Sr2Sn2Te in R-3m | r2SCAN | atomic volume: 34.7 Å3/atom
KNbMoO6 in P41, (103) slab | r2SCAN+rVV10 (remark: perhaps lowered by a distortion) | surface energy σ: 0.84 J/m^2
Sr2MgGe2O7 melilite, (101) slab | r2SCAN | ionization energy: 5.64 eV
SrAg2F4 in I4/mmm | r2SCAN+rVV10 | shear modulus μ: 15 GPa | E: 42 GPa
MoMnSi in Pnma, double counting: fixed, bands: r2scan, kelvin: 600 | r2SCAN+DMFT at 600 K with a fixed double counting | magnetic-ion character at the poorer band edge in DMFT, set to 0 if gapless or if a wide band determines the gap: 0.00 %
Fe2RhPdAl4 in R-3m | r2SCAN+rVV10 | calculated density: 6.99 g/cm³ | E_hull (compound itself excluded from the hull): 53 meV/atom | cohesive energy: 4.97 eV atom⁻¹ | total density of states (TDOS) at E_F: 0.32 per eV per atom
Pd3TiS4 in Pm-3n | PBEsol | shear modulus μ: 12 GPa | E: 34 GPa
Sc2In in P63/mmc | r2SCAN | bulk modulus B: 71 GPa